{"compound": "Ag3SbS3", "space_group": "P21/c", "method": "r2SCAN+rVV10", "shear modulus G [GPa]": 11, "elastic modulus [GPa]": 31}
{"compound": "LiFe2CrV2O8", "space_group": "#96", "method": "r2SCAN+U", "shear modulus G [GPa]": 73, "elastic modulus [GPa]": 193}
{"compound": "Mn2GeN3", "space_group": "#36", "method": "r²SCAN", "shear modulus G [GPa]": 54, "elastic modulus [GPa]": 144}
{"compound": "CdZn2TeBr4", "space_group": "I-4m2", "method": "r²SCAN", "shear modulus G [GPa]": 7, "elastic modulus [GPa]": 18}
{"compound": "Li2Mn2GeAs", "space_group": "P4mm", "method": "r²SCAN", "shear modulus G [GPa]": 26, "elastic modulus [GPa]": 64}
{"compound": "PtPo7O16", "space_group": "#5", "method": "r²SCAN", "shear modulus G [GPa]": 53, "elastic modulus [GPa]": 125}
{"compound": "gallium(II) sulfide", "space_group": "#160", "method": "r²SCAN", "shear modulus G [GPa]": 17, "elastic modulus [GPa]": 42}
{"compound": "NiCuAl3", "space_group": "#164", "method": "r²SCAN", "shear modulus G [GPa]": 95, "elastic modulus [GPa]": 230}